When RbBr2F11 [I4/mcm] is calculated with r²SCAN, the ab-plane effective electron mass is 3.2 m_0 and the electron mass parallel to the c-axis is 31 m_0. When BaAgScTe2Se [Cmcm] is calculated with r²SCAN+rVV10, the electron effective mass along the a axis is 0.35 m_0, the conduction-band effective mass along b is 1.0 m_0 and the electron mass parallel to the c-axis is 1.3 m_0. We ran r²SCAN+rVV10 on monoclinic Br2 Hg3 Se2 [C2/m] and found that its electron effective mass at 2° from the a axis is 0.21 m_0, its conduction-band effective mass along b is 0.29 m_0 and its electron effective mass in a direction tilted 2 degrees from the perpendicular to the ab plane is 0.32 m_0. We ran r²SCAN on orthorhombic Nb1 O5 V1 [Pnma] and found that its electron mass parallel to the c-axis is 0.70 m_0, its electron effective mass along the a axis is 0.81 m_0 and its conduction-band effective mass along b is 0.81 m_0. When triclinic La1 N2 O1 V1 [P1] is calculated with r²SCAN, the electron effective mass m<sub>e</sub>* (14° off the b-axis) is 0.59 m_0, the electron effective mass m<sub>e</sub>* at 13° to [1−11] is 1.9 m_0 and the effective electron mass at 26° to the a* axis is 31 m_0. When Ba2BiTaO6 [C2/m] is calculated with r²SCAN, the electron effective mass in a direction tilted 4 degrees from the perpendicular to the ab plane is 0.42 m_0, the conduction-band effective mass along b is 0.48 m_0 and the electron effective mass at 4° from the a axis is 1.1 m_0. We ran r²SCAN+U on monoclinic Mg1 Mo1 Na2 O4 [P2/m] and found that its conduction-band effective mass along b is 3.2 m_0 and its electron mass parallel to the c-axis is 4.4 m_0. We ran r²SCAN+U on BaMgNiF7 [P21/c] and found that its electron effective mass m<sub>e</sub>* at 3° to [101] is 5.7 m_0, its conduction-band effective mass along b is 10 m_0 and its electron effective mass at 26° from the a axis is 34 m_0. When orthorhombic Ag1 Na2 P1 S4 [Pmn2<sub>1</sub>] is calculated with r²SCAN, the electron effective mass along the a axis is 0.62 m_0, the electron mass parallel to the c-axis is 1.7 m_0 and the conduction-band effective mass along b is 2.8 m_0. We ran r²SCAN on rhombohedral As6 O24 Sr1 Zr4 [R-3] and found that its ab-plane effective electron mass is 2.6 m_0 and its electron mass parallel to the c-axis is 29 m_0. When rhombohedral Ac1 Be1 H5 [R-3c] is calculated with r²SCAN, the ab-plane effective electron mass is 2.0 m_0 and the electron mass parallel to the c-axis is 0.71 m_0. We ran r²SCAN on AgAl(SeO3)2 [Pna21] and found that its electron mass parallel to the c-axis is 0.87 m_0, its conduction-band effective mass along b is 1.4 m_0 and its electron effective mass along the a axis is 1.5 m_0. We ran r²SCAN+rVV10 on Cu-MOF-74 (C<sub>8</sub>H<sub>2</sub>Cu<sub>2</sub>O<sub>6</sub>) and found that its ab-plane effective electron mass is 43 m_0. When Gd3AuO6 [P-1] is calculated with r²SCAN, the electron effective mass m<sub>e</sub>* (6° off the b-axis) is 1.0 m_0, the electron effective mass at 7° from the a axis is 3.0 m_0 and the electron effective mass in a direction tilted 5 degrees from the perpendicular to the ab plane is 18 m_0. When tetragonal Br2 In2 O5 Sr3 [I4/mmm] is calculated with r²SCAN+rVV10, the ab-plane effective electron mass is 0.28 m_0 and the electron mass parallel to the c-axis is 0.55 m_0. We ran r²SCAN+rVV10 on triclinic F2 Fe1 S6 [P-1] and found that its electron m* at 10° relative to the c axis is 0.53 m_0, its electron effective mass at 13° from the normal to the ac plane is 1.8 m_0 and its effective electron mass at 17° to the a* axis is 4.2 m_0.